a-InGaZnO4 (cooling rate 3 K/ps), O atom (bonded to 2 Ga and 1 Zn; 2.41 Å from the defect) at an O vacancy (charge +2; the missing O was bonded to 2 Ga and 1 Zn; nearest metals Ga at 1.9 Å, Ga at 2.0 Å, Zn at 2.7 Å, Zn at 2.8 Å and Zn at 3.2 Å)
functional: LAK on r²SCAN geometries
remark: such values missed their lab check; a learned potential made the glass
¹⁷O quadrupolar coupling constant C_Q: 5.70 MHz